compound  system  functional  remark  harmonic wavenumber [cm-1]
(101) surface of α-cristobalite SiO2 with 4.9 Q³ silanols/nm²  band of the torsion of OH bonded to Hf (one mode per cell) at the reacting site before the step Hf-O-H* + Ti(OMe)4 → Hf-O-Ti(OMe)3* + MeOH (earlier: HfCl4 binds at O-H and loses Cl as HCl, then H2O replaces the grafted group's Cl with OH, releasing HCl (three times)), in-plane cell area of 1.6 nm²  rev-vdW-DF2  such values missed their lab check in r2SCAN+rVV10; less sure, as it couples to atoms that were held  419